DFT results

Q: What does r2SCAN+rVV10 give for YRh3B2 in P6/mmm?
A: The net magnetization is 0.00 μ_B/atom.

Q: What does r2SCAN+rVV10 give for InTeCl (indium telluride chloride) in Pnnm?
A: The net magnetization is 0.00 μ_B/atom.

Q: What does DFT (r2SCAN) give for BaTaO2N (barium tantalum oxynitride) in P31?
A: The net magnetization is 0.00 μ_B/atom.

Task: estimate the r2SCAN+D3 result for BiTaO4 (bismuth tantalate) in P21.
Answer: net magnetization 0.00 μ_B/atom

Q: What does DFT (r2SCAN) give for MgCl2 in P-31m?
A: The net magnetization is 0.00 μ_B/atom.

Task: estimate the r2SCAN+rVV10 result for ordered Zr0.5Ti0.5NiH3 in Amm2.
Answer: net magnetization 0.00 μ_B/atom

Task: estimate the DFT (r2SCAN) result for LiPt2Zn in P4/mmm.
Answer: net magnetization 0.00 μ_B/atom

Task: estimate the DFT (r2SCAN) result for ScTa3 in Fm-3m.
Answer: net magnetization 0.00 μ_B/atom

Q: What does DFT (r2SCAN) give for Li3Mg4Ge4 in P-43m?
A: The net magnetization is 0.00 μ_B/atom.

Task: estimate the DFT (PBEsol) result for LiSc2TcAg2 in P4/mmm.
Answer: net magnetization 0.00 μ_B/atom

Task: estimate the r2SCAN+rVV10 result for CdSnTeO6 in P312.
Answer: net magnetization 0.00 μ_B/atom

Task: estimate the r2SCAN+D4 result for Hg2NbOF5 in P1.
Answer: net magnetization 0.00 μ_B/atom